Calculated properties

F-terminated amorphous Al$_{2}$O$_{3}$ (7.2 F nm⁻²), reaction Ru(dmbd)(CO)3 → Ru(dmbd)(CO)2* + CO (Ru(dmbd)(CO)3 = tricarbonyl(2,3-dimethylbutadiene)ruthenium), 1.11 nm² cell by r2SCAN+rVV10 (remark: one patch of a glass that a learned potential made; the slab has a lower form) → Bader partial charge on the reacting F atom in the transition-state structure -0.89 e, Bader partial charge on the reacting Ru atom in the transition-state structure 0.91 e, Bader partial charge on the reacting C atom in the transition-state structure 1.19 e
bare Ru(0001), reaction [C4H9S]* + AlEt3 → Et* + [C4H9S]AlEt2 (AlEt3 = triethylaluminium) at a full inhibitor layer of butanethiol (bound by BuSH → C4H9S* + ½ H2; 5.7 per nm²), less one molecule per cell,, 1.57 nm² cell by r2SCAN+rVV10 (remark: not checked against measurements) → energy of the adsorbed products relative to the separated reactants 0.40 eV, reaction energy from the separated reactants to the separated products 1.28 eV
bare Cu(111), (cyclopentadienyl)trimethoxohafnium adsorbed on a full inhibitor layer of butanethiol (bound by BuSH → C4H9S* + ½ H2; 6.1 per nm²), 1.48 nm² cell by transition-state theory on optB88-vdW//r2SCAN+rVV10 (remark: not checked against measurements; with estimated vibrations) → log10 of the first-order rate constant for molecular desorption in s⁻¹ at 150 °C 12.3
a-SiO$_{2}$ slab with 4.1 surface OH per nm², reaction [C6H5O]* + MoCl5 → Cl* + [C6H5O]MoCl4 at a full inhibitor layer of phenol (bound by phenol + OH* → C6H5O* + H2O; 4.1 per nm²), 1.45 nm² cell, gas at 10 Pa by transition-state theory on rev-vdW-DF2//r2SCAN+rVV10 (remark: not checked against measurements; one patch of a glass that a learned potential made; the slab has a lower form; with estimated vibrations) → Arrhenius activation energy of the reaction from the adsorbed state at 400 °C 2.71 eV, log10 k$_{fwd}$ (k$_{fwd}$ in s⁻¹, adsorbed reactant) at 400 °C -8.1, log10(k$_{rev}$/s⁻¹) at 400 °C -0.7, log10 of the reactive sticking probability at 400 °C -21.2
a-HfO$_{2}$ slab with 6.7 surface OH per nm², reaction [C4H9S]* + ZrCl4 → Cl* + [C4H9S]ZrCl3 at a full inhibitor layer of butanethiol (bound by BuSH + OH* → C4H9S* + H2O; 3.3 per nm²), less one molecule per cell,, 1.19 nm² cell, gas at 10 Pa by transition-state theory on HSE06-D3(BJ)//r2SCAN+rVV10 (remark: not checked against measurements; from a constrained structure, not a true saddle; one patch of a glass that a learned potential made; the separated products may be too high; with estimated vibrations) → base-10 logarithm of the per-site net rate in s⁻¹ at 150 °C, assuming no competing reactions -9.0, base-10 logarithm of the per-site net rate in s⁻¹ at 250 °C, assuming no competing reactions -3.1, base-10 logarithm of the per-site net rate in s⁻¹ at 350 °C, assuming no competing reactions 0.7
clean (110) facet of W, tris(tert-butoxy)(hydroxy)silane adsorbed on a full inhibitor layer of (dimethylamino)trimethylsilane (bound by SiMe3(NMe2) → SiC5H14N* + ½ H2; 2.0 per nm²), less one molecule per cell,, 1.48 nm² cell, gas at 10 Pa by transition-state theory on r2SCAN+rVV10 (remark: not checked against measurements; with estimated vibrations) → log10(equilibrium coverage) of the molecularly adsorbed species at 250 °C, as a fraction of sites and with reactions neglected -2.9
Mo(110)-(2×1)-O (0.5 ML, threefold hollow sites), tricarbonyl(trimethylenemethane)ruthenium adsorbed on a full inhibitor layer of butanethiol (bound by BuSH → C4H9S* + ½ H2; 5.0 per nm²), 1.82 nm² cell, gas at 10 Pa by transition-state theory on r2SCAN+rVV10 (remark: not checked against measurements; with estimated vibrations) → log10(equilibrium coverage) of the molecularly adsorbed species at 250 °C, as a fraction of sites and with reactions neglected -9.1
bare TiN(100), reaction Ru(tmm)(CO)3 → Ru(tmm)(CO)2* + CO* (Ru(tmm)(CO)3 = tricarbonyl(trimethylenemethane)ruthenium) at a full inhibitor layer of 1,3-dimethylimidazol-2-ylidene (bound by IMe → C5H7N2* + ½ H2; 3.4 per nm²), 1.78 nm² cell, gas at 10 Pa by transition-state theory on rev-vdW-DF2//r2SCAN+rVV10 (remark: not checked against measurements; a product has no bond to the surface, and might desorb; an unconfirmed saddle; its electronic state is in doubt; the product can fall back, so it assumes a further step that takes 1 s; with estimated vibrations) → base-10 logarithm of the per-site net rate in s⁻¹ at 150 °C, assuming no competing reactions -13.8, base-10 logarithm of the per-site net rate in s⁻¹ at 250 °C, assuming no competing reactions -13.7, base-10 logarithm of the per-site net rate in s⁻¹ at 350 °C, assuming no competing reactions -13.7
a-MoO$_{3}$ with 4.1 OH/nm² (Mo native oxide model), reaction [C4H10O3P]* + Ru(tmm)(CO)3 → [C4H10O3P]Ru(tmm)(CO)2* + CO (Ru(tmm)(CO)3 = tricarbonyl(trimethylenemethane)ruthenium) at a full inhibitor layer of butylphosphonic acid (bound by BuPO3H2 + OH* → PC4H10O3* + H2O; 3.4 per nm²), less one molecule per cell,, 1.46 nm² cell, gas at 10 Pa by transition-state theory on optB88-vdW//r2SCAN+rVV10 (remark: not checked against measurements; its electronic state is in doubt; may be too low, as electrons probably enter the slab's coarsely sampled conduction band; one patch of a glass that a learned potential made; the reference layer relaxed to a lower form; with estimated vibrations) → Arrhenius activation energy for desorption of the gaseous product at 250 °C 0.21 eV, log10 k$_{des}$ (k$_{des}$ in s⁻¹) for the gaseous product at 250 °C 12.2